Calculated properties

compound	space group	system	method	remark	result
Cl-terminated Si(100)-(2×1) (one Cl per dimer atom)	-	recoil ejection of Cl from the surface, kick 25° from the outward normal at a random open azimuth to the Cl atom, which has 1 Cl-Si bond to the surface and is outermost, 1.18 nm² cell at 0 K	r2SCAN molecular dynamics	this method missed its lab check on differences between elements' cohesive energies; from the kinematics of one elastic head-on hit from behind, so not a sputtering threshold	lowest helium ion kinetic energy that can impart the threshold recoil 13.6 eV; lowest neon ion kinetic energy that can impart the threshold recoil 5.37 eV; lowest argon ion kinetic energy that can impart the threshold recoil 4.98 eV; lowest krypton ion kinetic energy that can impart the threshold recoil 5.94 eV; lowest xenon ion kinetic energy that can impart the threshold recoil 7.41 eV; minimum electron kinetic energy needed to reach the recoil threshold 74.7 keV
free-standing Hf0.5Zr0.5O2 slab (parent phase: polar orthorhombic Pca21, orientation: (111), cation layers: 5)	-	polarized along c, alternating planes of hafnium and zirconium, F⁻ attached to the positive face and fluorine substituted for oxygen on the negative face, 1 of each per 45 Å²	one-shot HSE06 on r2SCAN+rVV10 orbitals and geometries	not checked against measurements; the k-mesh can miss a band edge	electron affinity χ of the positively poled surface, referenced to the bulk conduction band minimum 2.65 eV; electron affinity from the bulk CBM at the negative polar surface 2.15 eV
second transition state in the aqueous cleavage of the Ga-O bond of Ga(OH)2(H2O)-OGa(OH)2(H2O) (a cluster model of Ga2O3) by H2O2 (keeping its O-O bond)	-	3 further explicit waters, etchant at 1 mol/L, a path on which the metal first binds the new group; at this point: 2 H transfers	ωB97M-V/SMD//B3LYP-D4	-	WBI of the Ga–O bond to the leaving group 0.52; intrinsic atomic orbital (IAO) charge on the Ga center 1.39 e; net atomic charge of the leaving O from IAO population analysis -0.83 e
clean Mo(110) surface	-	F atom (bonded to Si, and to Mo of the surface; one of 3 alike) of intact adsorbed SiF4, θ = 0.89 nm⁻²	r2SCAN+rVV10	at best metastable, as a reacted form is lower	F-Si bond distance 1.73 Å; r(F_ads–Mo_surf) 2.19 Å; height above the topmost non-hydrogen atom of the adsorbate-free surface 2.2 Å
Cl interstitial in amorphous In-Ga-Zn-O (In:Ga:Zn = 4:1:1)	-	at a site where it rests at charge -1 as a chloride ion, with Cl bonded to Zn at 2.53 Å, In at 2.68 Å, In at 2.71 Å, In at 2.93 Å, Fermi level at the conduction band minimum, against ½Cl2	DFT-r2SCAN	a learned potential made the glass; not checked against measurements; one site in one model	ΔEf (charge -1) -0.82 eV
WAl5(10-10) slab	P6_322, hexagonal	outer planes as cut: Al3W/Al3W/Al4/AlW at depths of 0.0/1.4/2.8/4.2 Å	optB88-vdW//rev-vdW-DF2	not checked against measurements	work function 4.34 eV
zinc(II) oxide	P6_3mc, hexagonal	twin-like I3 (T2) stacking fault on (0001) planes	DFT-r2SCAN	-	expansion normal to the fault plane 0.024 Å; electron potential-energy step across the fault, towards the cation face -0.164 eV
amorphous gallium zinc oxide (Ga:Zn = 2:1) with self-trapped holes forming a peroxide defect of charge +2	-	on atoms no more than a few Å from an O site at the VB top that originally had 1.86 Å, 1.87 Å and 1.90 Å bonds to Zn	DFT-r2SCAN	a learned potential made the glass; not checked against measurements, and a related check on crystals missed; a single hole may be bound too weakly; one site in one model; the holes would rather be in the valence band	effective electron–electron correlation energy U 0.48 eV
alpha-quartz silicon dioxide	P3_221, trigonal	F–Sn defect pair (F_i–Sn_Si), charge 0, spin 1/2, about C1 symmetry, nucleus: Si with 4 O at 1.60 to 1.62 Å, 3.98 Å from the atom with the most spin	DFT-HSE06	HSE06, which gave the structure, may spread the hole too far	net unpaired spin inside the atomic Voronoi polyhedron 0.000 electrons
polar orthorhombic (Pca21) Hf0.5Zr0.5O2 with Ca on 6.25% of the cation sites and W on 6.25% of the cation sites	-	zero stress, one Hf14Zr14Ca2W2O64 special quasirandom structure (SQS)	r2SCAN+rVV10	not checked against measurements	bulk modulus (Voigt–Reuss–Hill average) 201 GPa; shear modulus (Voigt–Reuss–Hill average) 105 GPa
the aqueous cleavage of the Si-O bond of Si(C3H7)(OH)2-OSiH3 (a cluster model of a low-k film or a silane's monolayer) by HF	-	3 further explicit waters, etchant at 1 mol/L, associative path	PBE0-D3(BJ)/SMD//B3LYP-D4	this method missed its lab check	Gibbs free energy of the reactant complex relative to the separated reactants at 25 °C 15.1 kJ/mol; ΔG‡(TS1) vs. separated reactants (Si–F formation + H transfer, 25 °C) 67.2 kJ/mol; Gibbs free energy of the first intermediate (adduct) relative to the separated reactants at 25 °C 60.7 kJ/mol; G(INT2, adduct) − G(separated reactants) at 25 °C 51.3 kJ/mol; product-complex free energy at 25 °C, referenced to the free reactants 8.2 kJ/mol
rhombohedral InGaZnO4 (R3m) with Ge substituting for 11.1% of the Ga (1.4×10²¹ dopants per cm³)	-	crystalline, Ga and Zn in distinct layers, ordered neutral dopants, lattice constants fixed at pristine r2SCAN values, SOC neglected	LAK on r2SCAN geometries	the same calculation in HSE06 missed its lab check	shift of the absorption onset to higher energy on filling the rigid bands of the undoped host with as many electrons 1.323 eV; optical effective mass m*_opt from rigidly filling the undoped host's conduction band with as many electrons 0.466 m0; unscreened plasmon energy of the undoped host at matched electron density in the rigid-band approximation (RBA) 2.01 eV